Simulation summary

Crystal & Space group & Functional & Excess of the least direct gap over the band gap by DD-r2SCANH [eV] \\
\hline
Ag3Au5S4 & P-1 & DD-r²SCANH with spin-orbit coupling & 0.00 \\
K2Na2PdH4 & I4mm & DD-r²SCANH with spin-orbit coupling & 0.80 \\
tetragonal Ba$_2$CuAlS$_4$ & #82 & DD-r²SCANH with spin-orbit coupling & 0.00 \\
tetragonal potassium hexafluorotantalate & #132 & DD-r²SCANH with spin-orbit coupling & 0.01 \\
tetragonal Ba$_3$ZnON$_2$ & #123 & DD-r²SCANH with spin-orbit coupling & 0.00 \\
monoclinic PTeO$_3$F$_3$ & #9 & DD-r²SCANH with spin-orbit coupling & 0.05 \\
rhombohedral CsYS$_2$ & #166 & DD-r²SCANH with spin-orbit coupling & 0.64 \\
triclinic TeOBr$_2$Cl$_2$ & #1 & DD-r²SCANH with spin-orbit coupling & 0.30 \\
tetragonal zirconium oxide & #137 & DD-r²SCANH with spin-orbit coupling & 0.10 \\
LuCuOTe & P4/nmm & DD-r²SCANH with spin-orbit coupling & 0.59 \\
Ba3Si2B6O16 & P-1 & DD-r²SCANH with spin-orbit coupling & 0.09 \\
hexagonal ScHS & #194 & DD-r²SCANH & 0.00 \\